Computed values

Q: What does r2SCAN+rVV10+SOC give for the (101) surface of CaScAu4 (P4/mmm) (13.3 Å film) (remark: doubtful: it includes the strain energy of another functional's geometry)?
A: The surface energy is 1.47 J/m².

Q: What does mBEEF give for the Rb₄BeP₂ (112̄0) surface (R3̄m) (14.4 Å film) (remark: doubtful: it includes the strain energy of another functional's geometry)?
A: The surface energy is 0.33 J/m².

Q: What does HISS give for the Ca₂BN₂F (001) surface (Pnma) (9.9 Å film) (remark: doubtful: it includes the strain energy of another functional's geometry)?
A: The surface energy is 0.80 J/m².

Task: estimate the LDA result for the LaCuS₂ (112̄0) surface (P3m1) (8.1 Å film) (remark: doubtful: it includes the strain energy of another functional's geometry).
Answer: surface energy 0.64 J/m²

Task: estimate the rVV10 result for the (100) surface of CaMnIrGe2 (I-4m2) (6.0 Å film) (remark: doubtful: it includes the strain energy of another functional's geometry).
Answer: surface energy 1.43 J/m²

Q: What does GAM give for the MgPdGa (010) surface (Pnma) (4.2 Å film) (remark: doubtful: it includes the strain energy of another functional's geometry)?
A: The surface energy is 1.03 J/m².

Q: What does PET-OMat-S (machine-learned potential) give for the Cu₂AsCl (112̄0) surface (P3m1) (10.0 Å film)?
A: The surface energy is -0.07 J/m².

Q: What does r2SCAN give for the (100) surface of LaSc2Ga4 (Immm) (6.1 Å film)?
A: The surface energy is 1.34 J/m².

Task: estimate the SevenNet-0 (machine-learned potential) result for the RbAgHgSe₂ (010) surface (C2/m) (8.8 Å film).
Answer: surface energy 0.13 J/m²

Q: What does r2SCAN+SOC give for the RbAg₃Se₂ (110) surface (C2/m) (8.3 Å film) (remark: doubtful: it includes the strain energy of another functional's geometry)?
A: The surface energy is 0.31 J/m².

Task: estimate the MACE-MPA-0 (machine-learned potential) result for the CoCu₃ (112̄0) surface (P6̄m2) (5.0 Å film).
Answer: surface energy 1.68 J/m²

Task: estimate the MACE-MPA-0 (machine-learned potential) result for the Co₄Pd₂Ni (112̄0) surface (R3m) (5.1 Å film).
Answer: surface energy 1.89 J/m²

Q: What does HSE06 give for the Ag₃Cu₂ (110) surface (I4/mmm) (5.9 Å film) (remark: doubtful: it includes the strain energy of another functional's geometry)?
A: The surface energy is 0.98 J/m².

Task: estimate the HSE06 result for the CmAs (001) surface (Fm3̄m) (5.8 Å film) (remark: doubtful: it includes the strain energy of another functional's geometry).
Answer: surface energy 0.64 J/m²

Task: estimate the PET-OMat-S (machine-learned potential) result for the HfZr₂NbN₄ (112̄0) surface (R3̄m) (8.0 Å film).
Answer: surface energy 2.18 J/m²

Task: estimate the HSE06 result for the (110) surface of Co3CuAl4 (P2/m) (9.2 Å film) (remark: doubtful: it includes the strain energy of another functional's geometry).
Answer: surface energy 2.00 J/m²

Task: estimate the LDA result for the (11-20) surface of Ti4AlC2S (P-6m2) (6.2 Å film) (remark: doubtful: it includes the strain energy of another functional's geometry).
Answer: surface energy 2.69 J/m²

Q: What does HSE06 give for the La₃Co (001) surface (Pnma) (9.7 Å film) (remark: doubtful: it includes the strain energy of another functional's geometry)?
A: The surface energy is 0.92 J/m².

Task: estimate the r2SCAN result for the RbCdIrCl₆ (112̄0) surface (P312) (6.5 Å film).
Answer: surface energy 0.36 J/m²

Task: estimate the HISS result for the (10-10) surface of Zr3RhGa5 (P-62m) (22.9 Å film) (remark: doubtful: it includes the strain energy of another functional's geometry).
Answer: surface energy 1.65 J/m²

Task: estimate the HISS+SOC result for the (11-20) surface of SrMgPdAg (R3m) (9.2 Å film) (remark: doubtful: it includes the strain energy of another functional's geometry).
Answer: surface energy 0.77 J/m²

Task: estimate the SCAN+rVV10 result for the (100) surface of In2AlPAs2 (I-4m2) (8.3 Å film) (remark: doubtful: it includes the strain energy of another functional's geometry).
Answer: surface energy 0.79 J/m²

Task: estimate the HSEsol result for the InGa₄N₂As₃ (112̄0) surface (R3m) (7.4 Å film) (remark: doubtful: it includes the strain energy of another functional's geometry).
Answer: surface energy -0.03 J/m²

Task: estimate the HSE06 result for the K₂HgSeTe (100) surface (P2₁/m) (15.9 Å film).
Answer: surface energy 0.10 J/m²